With r²SCAN, we obtain for a germanium self-interstitial in alpha-germanium (experimental lattice constants, q = +2) (remark: such values missed their lab check; one k-point can split like atoms by about 0.3 eV) an initial-state chemical shift of the germanium 2p binding energy for one atom 0.0 Å from the centre of the defect, referenced to the perfect lattice of 1.19 eV, a Ge 2p ΔBE (initial state, defective minus perfect crystal, 4-atom average at 2.6 Å from the defect center) of 0.73 eV, a Ge 2p ΔBE (initial state, defective minus perfect crystal, 6-atom average at 2.9 Å from the defect center) of 0.65 eV and a Ge 2p ΔBE (initial state, defective minus perfect crystal, 5-atom average at 4.7 Å from the defect center) of 0.38 eV.

Calculations on gaseous HfF2(OH) (name: difluoro(hydroxo)hafnium) with CCSD(T)//ωB97X-D3(BJ) (remark: not checked against measurements) yield a VIE of 7.71 eV, an adiabatic ionisation energy of 7.45 eV, a vertical electron affinity of 0.96 eV, an EA_ad of 1.04 eV and a vertical detachment energy (VDE) of the anion of 1.34 eV.

Calculations on the reaction PH3(g) → PH2* + H* (dissociative adsorption) at the two atoms of one dimer (bare Si and bare Si) on clean silicon (001) 2×1 surface under an equibiaxial in-plane strain of −3.0% (2.22 nm² surface cell) with r2SCAN+rVV10 (remark: this method missed its lab check on barriers) yield a surface reaction barrier from the adsorbed reactant, E_act of 0.78 eV, a saddle-point energy relative to the separated reactants of -0.52 eV and a backward reaction barrier of 1.79 eV.

With transition-state theory on optB88-vdW//r2SCAN+rVV10, we obtain for the reaction MoO2Br2 → MoO2Br* + Br* on clean Co(0001) (supercell area 0.84 nm², p_gas = 10 Pa) (remark: r2SCAN+rVV10 missed its lab check on sticking probabilities) a log10 of the reverse rate constant in s⁻¹ at 250 °C of 10.3.

Calculations on adsorbed acacH on Ru(0001) (Hacac: acetylacetone (enol)) with detailed balance with unit sticking on rev-vdW-DF2 (remark: this method missed its lab check on binding energies) yield a log10 of the thermal desorption rate constant k_des in s⁻¹ at 200 °C of 0.7, a log10 of the thermal desorption rate constant k_des in s⁻¹ at 300 °C of 4.0 and a log10 of the thermal desorption rate constant k_des in s⁻¹ at 400 °C of 6.2.

Calculations on the gas-phase dissociative electron attachment e⁻ + Ir(acac)(CO)2 → Ir(acac)(CO)⁻ + CO (acac: acetylacetonato) with B2GP-PLYP-D3(BJ)//ωB97X-D3(BJ) (remark: not checked against measurements) yield a 0 K thermochemical limit for the reaction of 1.42 eV.

Calculations on the reaction Hf-O + H2 → Hf-H + H-O of one molecule with one Hf-O bond in amorphous-phase HfSiO4 (mean from a sample of 3 typical bonds) with PBE0-D3(BJ) on r2SCAN+rVV10 geometries (remark: the same calculation in r2SCAN+rVV10 missed its lab check on reaction energies; a learned potential made the glass; the search is unsure in glasses with a metal; at some sites the attacked bond doesn't fully break) yield a reaction energy ΔE referenced to the isolated molecule and the bare glass, negative if favorable of 1.24 eV.

With rev-vdW-DF2, we obtain for the decomposition of adsorbed Co(cyclo[CCHCHCHCH]) to an adsorbed cobalt atom and adsorbed cyclo[CCHCHCHCH] on the CoAl(110) surface terminated by both aluminum and cobalt (remark: this method puts whole depositions too far uphill; the program warned about an electronic state) a reaction energy with each species adsorbed separately of 0.59 eV.

With PBEsol on r2SCAN geometries, we obtain for ruthenium diffusion by exchange with a vacancy in hafnium nitride (space group No. 225) (occupying the Hf lattice site, associated with a missing Hf atom) (remark: not checked against measurements; a lower path may be missing; activation energies built on it missed their lab check) an activation energy for migration in three dimensions of 2.75 eV and a highest transition-state energy among the impurity hops, referenced to the ground-state impurity–vacancy complex of 2.77 eV.

Calculations on the gas-phase reaction SeH(hmds) → SeH + hmds (hmds: bis(trimethylsilyl)amido) with ωB97M(2)//PBE0-D3(BJ) (remark: not checked against measurements) yield a DH_298 (bond dissociation enthalpy) of 261.6 kJ/mol.

With rev-vdW-DF2, we obtain for an ordered monolayer of the amine C18H39N (R-NH2 → RNH2*, R = octadecyl) on clean Mo(110) (4.77 molecules per square nanometre, with 1 in the computational cell) (remark: not checked against measurements) a per-molecule reaction energy ΔEr (from the uncoated surface and gaseous reactant, ΔEr < 0 favorable) of -2.50 eV, an area-normalized reaction energy with respect to the uncoated substrate and the vapor (negative values favorable) of -11.9 eV/nm² and a bare-substrate work function of 4.82 eV.

With HSE06 on r2SCAN geometries, we obtain for an O atom (bonded to 2 In and 2 Zn; 3.17 Å from the defect) at an O vacancy (charge +2; the missing O was bonded to 2 In and 2 Zn; nearest metals In at 2.4 Å, Zn at 2.7 Å, In at 2.8 Å, Zn at 3.2 Å and In at 3.6 Å) in amorphous oxide with a metal composition of In:Ga:Zn = 2:1:2 (remark: such values missed their lab check; a learned potential made the glass; includes a lasting rearrangement of the glass) an oxygen-17 quadrupolar coupling C_Q of 3.01 MHz.

Calculations on an O atom (neighbours Ga at 1.97 Å (which has 5 O), Ga at 2.01 Å (4 O), Zn at 2.03 Å (5 O), In at 2.14 Å (6 O); 2.66 Å from the defect) at an O vacancy (charge +1; the missing O was bonded to 1 In and 2 Ga; nearest metals Ga at 1.8 Å, Ga at 1.8 Å, In at 2.5 Å, Ga at 3.0 Å and Zn at 3.2 Å) in amorphous oxide with a metal composition of In:Ga:Zn = 1:3:2 with HSE06 on r2SCAN geometries (remark: not checked against measurements; a learned potential made the glass; this form is never the stable one in HSE06) yield a ¹⁷O isotropic hyperfine coupling constant of -34.5 MHz, a smallest-magnitude principal value of the ¹⁷O hyperfine tensor of -24.8 MHz, a ¹⁷O HFC tensor principal value of intermediate magnitude of -24.9 MHz and a ¹⁷O hyperfine principal value (largest in magnitude) of -53.7 MHz.

With HSE06-D3(BJ)//r2SCAN+rVV10, we obtain for bis(acetylacetonato)dicarbonylruthenium adsorbed on a-Ta2O5 with a surface OH coverage of 4.7 per nm² (1.27 nm² supercell) (remark: not checked against measurements; crowded by its periodic images; one patch of a glass that a learned potential made; the slab has a lower form) an adsorption energy of the intact molecule, negative when bound of -1.90 eV.

Calculations on the ionizing collision of an electron with a free NbF4Cl molecule producing NbF3Cl + F⁺ + 2e with ωB97M-V//ωB97X-D3(BJ) (remark: not checked against measurements) yield a 0 K thermochemical limit for the reaction of 22.46 eV.

With rev-vdW-DF2, we obtain for *HN(CH3)2 → *CH3NHCH2 + *H over W(110) a length of the breaking C-H bond in the transition state of 1.46 angstrom, a magnitude of the imaginary frequency at the transition state in the rigid-slab approximation of 1059 cm⁻¹, a net Bader charge on the adsorbate in the activated complex of -0.29 e and a ZPE difference between transition state and initial state of -0.16 eV.

With rev-vdW-DF2, we obtain for Cl* on Si-terminated NbSi2(10-12) (* = surface-bound atom) (remark: this method missed its lab check on binding energies) a ΔG_ads (harmonic approximation, 200 °C, 10 Pa) of -2.71 eV, a ΔG_ads (harmonic approximation, 300 °C, 10 Pa) of -2.50 eV and a ΔG_ads (harmonic approximation, 400 °C, 10 Pa) of -2.30 eV.

Calculations on dissociation of adsorbed C2H2 into 2 adsorbed CH on Ir(111) at a Si precoverage of 16.5 nm⁻² (surface cell area 1.03 nm²) with harmonic transition-state theory on r2SCAN+rVV10//rev-vdW-DF2 (remark: the same calculation in rev-vdW-DF2 missed its lab check on clean surfaces' barriers; the surface itself rearranges; the layer has a lower arrangement that the search missed; the layer is metastable) yield a log10(kf/s⁻¹) at 200 °C of -6.6, a log10(kf/s⁻¹) at 300 °C of -3.1 and a log10(kf/s⁻¹) at 400 °C of -0.6.

Calculations on an isolated H⁰–Au⁰ atom pair (lowest electronic state located, positive if the negative end points away from Au) with scalar-relativistic r2SCAN yield a dipole moment with the atoms 1.3 Å apart of 1.11 D.

With rev-vdW-DF2, we obtain for the (110) face of scandium monosilicide (space group No. 63) (outer planes as cut: Sc/Si/Si/Sc at depths of 0.0/1.0/1.6/2.7 Å, axes: 4.0 × 9.9 × 3.7 Å) (remark: not checked against measurements) a workfunction of 2.89 eV.

Calculations on an O atom (bonded to 3 Ga; 3.93 Å from the defect) at an O vacancy holding two H (charge +2; as one H on metal and a hydroxyl; the missing O was bonded to 2 Ga and 2 Zn; nearest metals Ga at 1.8 Å, Zn at 2.2 Å, Ga at 2.3 Å, Zn at 2.5 Å and Ga at 3.2 Å) in amorphous GaZnO_x (Ga/Zn = 5/1) with r²SCAN (remark: such values missed their lab check; a learned potential made the glass) yield an oxygen-17 quadrupolar coupling C_Q of 4.35 MHz and an asymmetry parameter η of the electric field gradient tensor of 0.74.

Calculations on RuO4 adsorbed on a full inhibitor layer of butylphosphonic acid (bound by BuPO3H2 + OH* → PC4H10O3* + H2O; 3.4 per nm²), less one molecule per cell, on amorphous SiO2 with 4.1 OH per nm² (1.45 nm² cell, gas at 10 Pa) with transition-state theory on optB88-vdW//r2SCAN+rVV10 (remark: not checked against measurements; one patch of a glass that a learned potential made; the slab has a lower form; with estimated vibrations) yield a log₁₀ of the equilibrium fractional surface coverage of the undissociated molecule at 250 °C, reactions excluded of -4.7.

Calculations on the reaction O-H* + BCl3 → O-BCl2* + HCl (first ligand exchange) on hydroxylated m-ZrO2(-111) with 4.5 bridging OH groups per nm² (1.33 nm² surface cell) with r2SCAN+rVV10 yield a change in activation energy on including ZPE, with the adsorbed state as the initial state of -0.03 eV, a ZPE(TS) − ZPE(separated reactants) of 0.01 eV and a zero-point vibrational energy (ZPVE) correction to the adsorption energy of the reactant before it reacts of 0.04 eV.

Calculations on the reaction Ni(tmeda)Cl2* → Ni(CH3N(CH2)CH2CH2N(CH3)CH3)Cl2* + H* on Al/Ni-terminated NiAl(110) precovered with 12.2 Al per nm² (1.64 nm² cell, tmeda: tetramethylethylenediamine) with harmonic transition-state theory on optB88-vdW//rev-vdW-DF2 (remark: the same calculation in rev-vdW-DF2 missed its lab check on clean surfaces' barriers; only an estimate, as no saddle converged; may be too fast, as any rise to the separated fragments isn't counted) yield a log10 of the reactive sticking coefficient at 300 °C of 0.0.